thulium tritelluride (TmTe3) (Cmcm, no. 63)
functional: r2SCAN+rVV10
Tm 5d partial density of states at the Fermi level per eV per Tm atom: 0.036
Te 5s partial density of states at the Fermi level per eV per Te atom: 0.017
Te 5p partial density of states at the Fermi level per eV per Te atom: 0.22

Y2Si (P-62m)
functional: DFT (r2SCAN)
mean atomic volume: 25.4 Å^3/atom

CrNiSi (P-62m)
functional: DFT (r2SCAN)
Cr 3d orbital occupancy per atom: 5.1
occupied Cr 3d band centre relative to EF: -2.19 eV
Ni 3d orbital occupancy per atom: 8.9
occupied Ni 3d band centre relative to EF: -2.61 eV
Si 3p orbital occupancy per atom: 3.1
occupied Si 3p band centre relative to EF: -4.15 eV

Rb2MoBr2F4 (I4/mmm, no. 139)
functional: r2SCAN+U+rVV10
valence-band effective DOS at 300 K: 3.9e+20 cm^-3
energy offset ΔE to the next same-spin valence band: 0.00 eV
energy distance to the opposite-spin VBM: 0.94 eV